Simulation summary

- α-cristobalite SiO₂(101) surface with 4.9 single silanol groups per nm², band of the torsion of OH bonded to Si (mixed with the Si-O stretch of OH bonded to Hf and Si; one mode per cell) at the reacting site after the step O-HfCl2(OH)* + H2O → O-HfCl(OH)2* + HCl (earlier: HfCl4 binds at O-H and loses Cl as HCl, then H2O replaces the grafted group's Cl with OH, releasing HCl), supercell cross-section 1.6 nm²: DFT (PBEsol) (remark: not checked against measurements; the product may have lower forms) integrated IR absorption intensity per cell, polarised along the surface normal 12 km/mol